Computed values

When bcc Sn is calculated with r2SCAN+SOC (remark: doubtful: it includes the strain energy of another functional's geometry), the energy relative to the diamond structure is 241.4 meV/atom.